## amorphous indium gallium zinc oxide with an atomic ratio of In:Ga:Zn = 5:1:3, In atom (bonded to 5 O; 2.83 Å from the defect) at an O vacancy holding one H (charge -1; as H on metal; the missing O was bonded to 2 In and 2 Zn; nearest metals In at 1.7 Å, In at 2.0 Å, Zn at 2.3 Å, Zn at 2.9 Å and Ga at 3.6 Å)
LAK on r2SCAN geometries results
remark: such values missed their lab check, which had only other elements; a learned potential made the glass; it may ionize in a larger cell; metals trap two of the electrons, and in HSE06 such forms are almost never as stable as charge +1
C_Q (e²qQ/h) of ¹¹⁵In: 248 MHz

## Ru(Me-amd)2(CO)2 adsorbed on Al-terminated RuAl(100) precovered with 1.9 Me-amd per nm², 1.61 nm² cell, Me-amd: N,N'-dimethylacetamidinate
r2SCAN+rVV10//rev-vdW-DF2 results
remark: the same calculation in rev-vdW-DF2 missed its lab check on clean surfaces
adsorption energy E_ads (negative = bound): -2.01 eV
adsorption energy difference from the bare surface (positive if weaker): 0.22 eV

## zinc-blende GaAs [F-43m, #216], O substituting for As (OAs), net spin 0 μB at charge +1 and 1 μB at charge 0
r2SCAN results
remark: one charge is never the lowest (negative U); such values missed their lab check
free-to-bound emission linewidth at 0 K (hole capture in charge state 0): 0.16 eV

## short-circuited W(110)/Pca2_1-Hf0.5Zr0.5O2(001)/W(110) heterostructure, 8 cation planes thick, ordered alloy, bcc W strained to fit the film, abrupt single-domain model, polarization counted from cubic fluorite, with V in place of all the outermost cations and 1/2 O added for each outermost cation at its top interface, polarized toward the top interface
r2SCAN+rVV10 results
remark: not checked against measurements; sensitive to spin
dielectric displacement at the film centre: 64.5 μC/cm²

## hafnium zirconium oxide (HfZrO4) [Pc, #7], Sr substituting for Hf (SrHf), net spin 1 μB at charge +1 and 0 μB at charge 0
r2SCAN results
remark: the same atoms are lower as another defect
generalized coordinate change ΔQ, charge states +1/0: 2.70 amu^½ Å
largest shift in atomic position between the relaxed +1 and 0 charge states: 0.27 angstrom

## amorphous Ga-Zn mixed oxide with a molar Ga-to-Zn ratio of 2:1, O atom (bonded to 3 Ga; to 2 Ga and 1 Zn without the defect; 2.11 Å from the defect) at an O vacancy (charge +2; the missing O was bonded to 3 Ga; nearest metals Ga at 1.9 Å, Ga at 1.9 Å, Ga at 2.1 Å, Ga at 3.2 Å and Zn at 3.5 Å)
r2SCAN results
remark: such values missed their lab check; a learned potential made the glass; includes a lasting rearrangement of the glass
¹⁷O quadrupole coupling C_Q (eQV_zz/h): 4.54 MHz
EFG tensor asymmetry: 0.78

## scission of chemisorbed Ni(CH2CHCH2) into adsorbed Ni and adsorbed CH2CHCH2 on Al-terminated Ni2Al3(10-11)
harmonic transition-state theory on r2SCAN+rVV10//rev-vdW-DF2 results
remark: the same calculation in rev-vdW-DF2 missed its lab check on barriers
log10 k_fwd (s⁻¹) at 200 °C: 1.1
log10 k_fwd (s⁻¹) at 300 °C: 3.1
log10 k_fwd (s⁻¹) at 400 °C: 4.6
log10 k_b (s⁻¹ per site, unit coverages) at 300 °C: 6.8

## (101) surface of α-cristobalite SiO2 with a single-silanol density of 4.9 nm⁻², etch step (*NH)(*O)2SiF + HF(g) + NH3(g) → (*NH)(*O)SiF2 + *OH + NH3(g) (HF breaking the Si-O back bond, with NH3 as the proton's relay; NH in place of one of the site's O neighbours), 1.63 nm² cell
transition-state theory on rev-vdW-DF2//r2SCAN+rVV10 results
remark: r2SCAN+rVV10 missed its lab check on barriers; a barrierless path may exist; a proton is already shared or passed in the adsorbed state; the products lie above the transition state; the saddle may be that of another motion
log base 10 of the per-second reaction rate constant of the adsorbed species at 250 °C: 1.2
log base 10 of the per-second reaction rate constant of the adsorbed species at 600 °C: 6.2

## amorphous indium gallium zinc oxide with an atomic ratio of In:Ga:Zn = 1:2:1, O atom (of a hydroxyl; neighbours Ga at 1.85 Å (which has 4 O), Zn at 2.10 Å (4 O), Zn at 2.23 Å (3 O); H at 1.017 Å; 1.02 Å from the defect) at interstitial H (charge -1; as a hydroxyl; nearest metals Ga at 2.2 Å, Zn at 2.4 Å, Zn at 2.5 Å, Ga at 2.5 Å and Zn at 2.6 Å)
r2SCAN ΔSCF results
remark: a learned potential made the glass; metals trap two of the electrons, and in HSE06 such forms are almost never as stable as charge +1; includes a lasting rearrangement of the glass; without the cell's charged background, about 0.2 eV higher per unit of positive charge
ΔBE(O 1s) relative to the O mean in the defect-free film: 0.72 eV

## Ge(111), with one H on each top Ge atom, ordered monolayer of the alkene C6H12 (Ge-H* + R-CH=CH2 → Ge-CH2CH2R*, R = butyl)
rev-vdW-DF2 results
remark: not checked against measurements; a small difference, which magnifies errors
reaction energy per additional molecule as coverage goes from 3.61 to 4.81 nm⁻² (negative if favourable): -1.6 eV

## the aqueous cleavage of the Si-Si bond of SiH(OH)-Si on an edge of a ten-atom cage cut from silicon and capped with H, as on a (100) face (a cluster model of silicon) by water (helped by H3PO4), 3 further explicit waters, etchant at 1 mol/L, associative path
ωB97M-V/C-PCM//B3LYP-D4 results
remark: this method missed its lab check; the change with temperature is unreliable
log₁₀(k_TST/s⁻¹) per bond (80 °C, [etchant] = 1 M): -4.6
log₁₀(k_TST/s⁻¹) per bond (160 °C, [etchant] = 1 M): -3.5

## the reaction Mo((CH3)3CN)2(N(CH3)2)2* → Mo((CH3)3CN)(N(CH3)2)2* + (CH3)3CN* on Si-terminated Mo3Si(110)
RPBE//rev-vdW-DF2 results
remark: the barrier may be far too high, as the path may not begin at the reactant's lowest pose; the reactant is unbound in this method, so this means little
energy barrier for the surface reaction from the adsorbed initial state: 1.41 eV